Simulation summary

compound, symmetry, system, experimental value, theory, remark, result
Sr₂Ca₂Sb₂O, I4/mmm, -, -, r2SCAN+rVV10, -, magnetization M 0.0 μB/atom
LiAgGaF5, C2/c, (110) surface, -, r²SCAN, -, surface energy γ 0.4 J m-2
Cs₂VF₅, Pnma, -, -, r2SCAN+U, -, volume 19 Å³ per atom
In₇Te, Cmmm, (601) slab, -, r2SCAN+rVV10, perhaps lowered by a distortion, surface energy γ 0.3 J m-2
Mg2AgIn8, P4/mmm, -, -, r²SCAN, -, heat of formation 0.0 eV per atom
β-tellurium(VI) oxide, -, -, formation enthalpy = -352 kJ/mol, the RPA on formation and cohesion (on r2SCAN's orbitals), -, RPA energy of formation ΔEf -0.97 eV per atom; atomisation energy per atom within the random phase approximation (RPA) 3.37 eV per atom
LaCuNb₂O₇, I4̄m2, (001) slab, -, r²SCAN, -, surface energy γ 0.3 J m-2
Mn₂Pd₄InSb, R3̄m, -, -, r²SCAN, -, magnetization M 1.1 μB/atom